Compound & Space group & Case & Method & Result \\
\hline
CsFeUN3 & P21/m & - & DFT (r2SCAN) & hole mass (along b) 0.62 m_e; hole mass (at 11° from [101]) 45 m_e \\
orthorhombic strontium thioaluminate & Fddd, no. 70 & - & DFT (r2SCAN) & gap slope with pressure -46.9 meV/GPa; calculated gap slope with log volume 2.00 eV; calculated least direct gap slope with log volume 1.69 eV; hydrostatic bulk modulus 42.6 GPa \\
rhombohedral ZnNi$_2$SbO$_6$ & R3, no. 146 & - & r2SCAN+U & log moment slope with log volume 0.41; hydrostatic bulk modulus 178 GPa \\
tetragonal intermetallic V$_4$FeRh & P4/mmm, no. 123 & - & r2SCAN+SOC & magnetic anisotropy constant -0.29 MJ/m³; magnetic anisotropy energy -0.029 meV per magnetic atom; spin magnetisation 0.17 T \\
cubic potassium barium iridium hydride (KBaIrH$_6$) & F$\bar{4}$3m, no. 216 & - & r2SCAN shifted to the HSE06 gap+SOC & refractive index at long wavelengths 1.87; electronic permittivity 3.48; refractive index at 589 nm 1.91; Abbe number 30; onset of direct absorption at 1 per μm 4.77 eV; calculated onset above band gap 0.75 eV \\
monoclinic C$_{14}$H$_{18}$Cl$_2$N$_2$O$_2$Ti & Cc, no. 9 & - & hybrid DFT (HSE06) & calculated band gap 4.5 eV \\
trigonal intermetallic Sr$_2$IrZn$_6$ & P$\bar{3}$m1, no. 164 & - & DFT (r2SCAN) & unscreened plasma energy of free electrons 4.26 eV; least unscreened plasma energy over polarisations 4.16 eV; lowest plasmon 11.42 eV; plasmonic quality −ε1/ε2 at 633 nm 0.39; sunlight absorbed by an opaque piece 33 %; daylight through a 10 nm film 27 % \\
SrPd2AuGe & P4/nmm & - & DFT (r2SCAN) & interband ε2 (0.5 eV) 44; interband ε2 (0.75 eV) 32; interband ε2 (1 eV) 27; interband ε2 (1.25 eV) 23; interband ε2 (1.5 eV) 23; interband ε2 (2 eV) 18 \\
orthorhombic C$_4$N$_4$S$_3$ & Pbcn, no. 60 & - & r2SCAN+SOC & valence spin splitting 0.00 meV; valence spin splitting coefficient α 0.00 eV Å; conduction spin splitting 0.00 meV; conduction spin splitting coefficient α 0.00 eV Å \\
monoclinic potassium lead zirconium telluride (K$_2$PbZrTe$_4$) & P2/m, no. 10 & - & r2SCAN+rVV10 & mean Bader basin volume (K) 22.6 Å³; mean Bader basin volume (Pb) 26.7 Å³; mean Bader basin volume (Zr) 15.9 Å³; mean Bader basin volume (Te) 47.4 Å³ \\
monoclinic Sb$_2$Se & C2/m, no. 12 & - & r2SCAN+rVV10 & unscreened plasma energy of free electrons 6.74 eV; least unscreened plasma energy over polarisations 6.12 eV; lowest plasmon 16.67 eV; plasmonic quality −ε1/ε2 at 633 nm 0.43; sunlight absorbed by an opaque piece 26 %; daylight through a 10 nm film 14 % \\
monoclinic actinium mercury fluoride (Ac$_2$HgF$_8$) & C2/m, no. 12 & - & DFT (r2SCAN) & mean Bader charge (Hg) 1.38 e; mean Bader charge (Ac) 2.50 e; mean Bader charge (F) -0.80 e \\
monoclinic silver manganese fluoride (Ag$_5$Mn$_2$F$_{12}$) & C2/m, no. 12 & - & r2SCAN+U & site moments (Mn) 3.28 μB \\
rhombohedral yttrium indium phosphide (Y$_2$InP) & R$\bar{3}$m, no. 166 & - & r2SCAN+rVV10 & resistivity times mean free path along worst axis 28.1 ×10⁻¹⁶ Ω m² \\
Rh2FeSi & Cmcm & - & hybrid DFT (HSE06) & calculated band gap 0.0 eV \\
Sc10Sn4N3 & I4/mmm & - & DFT (r2SCAN) & interband ε2 (3 eV) 11; interband ε2 (5 eV) 8.6 \\
vaterite-type YBO3 & C2/c & - & r2SCAN shifted to the HSE06 gap & refractive index at 589 nm (along b) 1.80; refractive index at 589 nm (at 7° from a) 1.80; refractive index at 589 nm (nearly perpendicular to the ab plane) 1.81 \\
rhombohedral Ba$_7$Ti(BO$_3$)$_6$ & R$\bar{3}$, no. 148 & - & DFT (r2SCAN) & hole mass (in the ab plane) 8.6 m_e; hole mass (along c) 5.4 m_e \\
orthorhombic copper chromium plutonium oxide (CuCr$_2$PuO$_8$) & Cmmm, no. 65 & - & r2SCAN+U & unscreened plasma energy of free electrons 0.96 eV; least unscreened plasma energy over polarisations 0.79 eV; sunlight absorbed by an opaque piece 71 %; daylight through a 10 nm film 56 %; width of hyperbolic range 0.00 eV; mean interband ε2 from 800 to 2500 nm 8.0 \\
tetragonal lanthanum titanium platinum germanide (La$_2$TiPt$_3$Ge$_4$) & P$\bar{4}$m2, no. 115 & - & DFT (r2SCAN) & resistivity times mean free path along worst axis 100 ×10⁻¹⁶ Ω m² \\
MnNi4 & I4/m & - & DFT (r2SCAN) & elastic constant (C16) -35.9 GPa \\
tetragonal intermetallic Sr$_2$MgAu$_3$Zn$_4$ & P$\bar{4}$m2, no. 115 & - & DFT (r2SCAN) & quadrupole coupling size (Mg) 2.33 MHz; highest NQR line (Mg) 0.698 MHz \\
orthorhombic cesium lithium titanium antimonide (Cs$_2$LiTiSb$_2$) & Ibam, no. 72 & 121Sb Mössbauer spectrum & r2SCAN+rVV10 & isomer shift against InSb (Sb) 1.16 mm/s; quadrupole coupling (Sb) -4.28 mm/s; field gradient Vzz (Sb) 9.77 ×10²¹ V/m²; field gradient's asymmetry (Sb) 0.52 \\
triclinic C$_{22}$H$_{42}$ & P$\bar{1}$, no. 2 & - & r2SCAN+rVV10 & bulk modulus 11 GPa \\
orthorhombic AcGaOS$_2$ & Pbcm, no. 57 & - & DFT (r2SCAN) & field gradient Vzz (O) 6.20 ×10²¹ V/m²; field gradient's asymmetry (O) 0.47; quadrupole coupling size (O) 3.84 MHz; highest NQR line (O) 1.11 MHz \\
monoclinic sodium lead neptunium bromide (NaPb$_2$NpBr$_8$) & P2/m, no. 10 & - & r2SCAN+U & mean Bader basin volume (Na) 10.2 Å³; mean Bader basin volume (Pb) 25.8 Å³; mean Bader basin volume (Np) 22.4 Å³; mean Bader basin volume (Br) 42.4 Å³ \\
tetragonal titanium palladium carbide (Ti$_3$PdC) & I4/mcm, no. 140 & - & DFT (r2SCAN) & interband ε2 (3 eV) 14; interband ε2 (5 eV) 10 \\
Ag2InGa6 & C2/m & - & DFT (r2SCAN) & electrons per atom (filled shells, Ag 4d) 9.7; band centre from the Fermi level (filled shells, Ag 4d) -5.49 eV; electrons per atom (filled shells, In 5s) 1.2; band centre from the Fermi level (filled shells, In 5s) -5.15 eV; electrons per atom (filled shells, In 5p) 1.8; band centre from the Fermi level (filled shells, In 5p) -3.79 eV \\
triclinic copper(II) hexafluorotitanate & P$\bar{1}$, no. 2 & - & DFT (r2SCAN) & gap slope with pressure -34.9 meV/GPa; calculated gap slope with log volume 0.65 eV; calculated least direct gap slope with log volume 0.67 eV; log moment slope with log volume -0.04; hydrostatic bulk modulus 18.6 GPa \\
Y4Ir7Sn6 & Im-3m & - & DFT (r2SCAN) & permittivity at 633 nm (ε1) 22; permittivity at 633 nm (ε2) 25 \\
rhombohedral Sc$_2$SeS & R$\bar{3}$m, no. 166 & - & DFT (r2SCAN) & interband ε2 (0.5 eV) 53; interband ε2 (0.75 eV) 14; interband ε2 (1 eV) 8.8; interband ε2 (1.25 eV) 13; interband ε2 (1.5 eV) 23; interband ε2 (2 eV) 6.5 \\
D022 titanium trialuminide & - & - & DFT (r2SCAN) & mean Bader basin volume (Ti) 12.2 Å³; mean Bader basin volume (Al) 16.8 Å³ \\